Calculated properties

Crystal	Symmetry	experimental value	Functional	Result
Mg₇FeSi₄O₁₆	P-1	-	r2SCAN+U shifted to the HSE06 gap	refractive index at 589 nm at 11° to the c axis 1.66; refractive index at 589 nm in a direction 17° from the b axis 1.68; principal refractive index at 589 nm (15° from a) 1.69
K₂PtI₂Br₄	I4/mmm	-	r2SCAN+rVV10 shifted to the HSE06 gap	n_o(589 nm) 2.47; c-axis refractive index at 589 nm 3.06
SrTe₂F₁₀	C2/c	-	r2SCAN+rVV10 shifted to the HSE06 gap	principal refractive index at 589 nm (10° from a) 1.61; refractive index for 589 nm light polarised parallel to the b-axis 1.67; index of refraction at 589 nm almost perpendicular to the ab-plane 1.70
KNiGa₂(PO₄)₃·2H₂O	C2/c	-	r2SCAN+U shifted to the HSE06 gap	index of refraction at 589 nm almost perpendicular to the ab-plane 1.59; principal refractive index at 589 nm (3° from a) 1.60; refractive index for 589 nm light polarised parallel to the b-axis 1.62
Mn2TiO6	C2/m	-	r2SCAN+U+rVV10 shifted to the HSE06 gap	refractive index at 589 nm at 40° to the c axis 2.13; principal refractive index at 589 nm (49° from a) 2.70; refractive index for 589 nm light polarised parallel to the b-axis 2.73
KTl2ZnF5	Immm	-	r2SCAN shifted to the HSE06 gap	index of refraction along a at a wavelength of 589 nm 1.84; refractive index for 589 nm light polarised parallel to the b-axis 1.82; c-axis refractive index at 589 nm 1.78
NH₄MgBr₃	P6₃	-	r2SCAN+rVV10 shifted to the HSE06 gap	n_o(589 nm) 1.78; c-axis refractive index at 589 nm 1.75
(NO₂)AsF₆	C2/m	-	r2SCAN+rVV10 shifted to the HSE06 gap	refractive index for 589 nm light polarised parallel to the b-axis 1.41; refractive index at 589 nm at 26° to the c axis 1.42; principal refractive index at 589 nm (17° from a) 1.69
Li₂ZrTeO₆	R3	-	r2SCAN shifted to the HSE06 gap	n_o(589 nm) 1.95; c-axis refractive index at 589 nm 1.96
KCo(SO₄)₂	C2/m	-	r2SCAN+U shifted to the HSE06 gap	refractive index at 589 nm at 23° to the c axis 1.89; principal refractive index at 589 nm (19° from a) 1.99; refractive index at 589 nm in a direction 12° from the b axis 2.04
Tl₂TaSCl₅	I4mm	-	r2SCAN+rVV10 shifted to the HSE06 gap	n_o(589 nm) 2.24; c-axis refractive index at 589 nm 2.38
Ba₄SiSb₄	P4₂/nmc	-	r2SCAN+rVV10 shifted to the HSE06 gap	n_o(589 nm) 3.42; c-axis refractive index at 589 nm 3.60
Bi₂ZnO₅	Pbca	-	r2SCAN shifted to the HSE06 gap	index of refraction along a at a wavelength of 589 nm 2.76; refractive index for 589 nm light polarised parallel to the b-axis 2.80; c-axis refractive index at 589 nm 2.64
Ba4AcIr3O12	C2/m	-	r2SCAN shifted to the HSE06 gap	principal refractive index at 589 nm (9° from a) 1.28; refractive index for 589 nm light polarised parallel to the b-axis 1.67; index of refraction at 589 nm almost perpendicular to the ab-plane 3.37
Ca2BeSi2O7	P-421m	refractive index 1.664 (gugiaite, at 589 nm, in the basal plane), refractive index 1.672 (gugiaite, at 589 nm, along c)	r2SCAN shifted to the HSE06 gap	n_o(589 nm) 1.67; c-axis refractive index at 589 nm 1.69
Gd₃YO₆	Cmc2₁	-	r2SCAN shifted to the HSE06 gap	index of refraction along a at a wavelength of 589 nm 2.02; refractive index for 589 nm light polarised parallel to the b-axis 2.02; c-axis refractive index at 589 nm 2.06
AgNb₄O₉(AsO₄)	Cmcm	-	r2SCAN shifted to the HSE06 gap	index of refraction along a at a wavelength of 589 nm 2.01; refractive index for 589 nm light polarised parallel to the b-axis 2.16; c-axis refractive index at 589 nm 2.18
YNbRh₂Bi₂	Pmn2₁	-	r2SCAN shifted to the HSE06 gap	index of refraction along a at a wavelength of 589 nm 5.96; refractive index for 589 nm light polarised parallel to the b-axis 5.78; c-axis refractive index at 589 nm 5.89
C12H10N2O7S2Zn2	P-1	-	r2SCAN+rVV10 shifted to the HSE06 gap	principal refractive index at 589 nm (34° from a) 1.63; refractive index at 589 nm at 30° to the c axis 1.96; refractive index at 589 nm in a direction 44° from the b axis 2.14
NaLiPtO₃	P2₁/m	-	r2SCAN shifted to the HSE06 gap	principal refractive index at 589 nm (24° from a) 2.03; refractive index at 589 nm at 33° to the c axis 2.26; refractive index for 589 nm light polarised parallel to the b-axis 2.36
KFe₂I₈	C2/m	-	r2SCAN+U+rVV10 shifted to the HSE06 gap	refractive index at 589 nm for light polarized almost perpendicular to the bc plane 2.21; refractive index for 589 nm light polarised parallel to the b-axis 2.47; refractive index at 589 nm at 4° to the c axis 3.09
LiBa₂GaS₄	P2₁/m	-	r2SCAN+rVV10 shifted to the HSE06 gap	refractive index for 589 nm light polarised parallel to the b-axis 2.23; refractive index along a* (λ = 589 nm) 2.27; c-axis refractive index at 589 nm 2.28
PbCrIO₆	P312	-	r2SCAN shifted to the HSE06 gap	n_o(589 nm) 2.17; c-axis refractive index at 589 nm 2.09
LiBe₂AlTe₄	I-42m	-	r2SCAN shifted to the HSE06 gap + SOC	n_o(589 nm) 2.71; c-axis refractive index at 589 nm 2.74
Sm₂Te₂S	Cmcm	-	r2SCAN+rVV10 shifted to the HSE06 gap	index of refraction along a at a wavelength of 589 nm 4.07; refractive index for 589 nm light polarised parallel to the b-axis 3.36; c-axis refractive index at 589 nm 3.28
ordered Mg₀.₇₅Cd₀.₂₅Cl₂	R-3m	-	r2SCAN+rVV10 shifted to the HSE06 gap	n_o(589 nm) 1.77; c-axis refractive index at 589 nm 1.74
Mn₂SnO₄	Pbam	-	r2SCAN+U shifted to the HSE06 gap	index of refraction along a at a wavelength of 589 nm 2.06; refractive index for 589 nm light polarised parallel to the b-axis 2.04; c-axis refractive index at 589 nm 2.05
Ca2NpF8	I4/mmm	-	r2SCAN shifted to the HSE06 gap	n_o(589 nm) 1.50; c-axis refractive index at 589 nm 1.51
ordered Cd₀.₂₅Zn₀.₇₅Se	Amm2	-	r2SCAN+rVV10 shifted to the HSE06 gap	index of refraction along a at a wavelength of 589 nm 2.75; refractive index for 589 nm light polarised parallel to the b-axis 2.76; c-axis refractive index at 589 nm 2.74
Ba₂CeMoO₆	I4/m	-	r2SCAN+U shifted to the HSE06 gap	n_o(589 nm) 2.04; c-axis refractive index at 589 nm 1.28
Mg₂MoO₄(SeO₃)	P2₁	-	r2SCAN shifted to the HSE06 gap	refractive index at 589 nm at 44° to the c axis 1.86; refractive index for 589 nm light polarised parallel to the b-axis 1.89; principal refractive index at 589 nm (36° from a) 1.90
InNb₃O₉	P2₁	-	r2SCAN shifted to the HSE06 gap	refractive index for 589 nm light polarised parallel to the b-axis 2.31; refractive index at 589 nm at 6° to the c axis 2.32; refractive index at 589 nm for light polarized almost perpendicular to the bc plane 2.34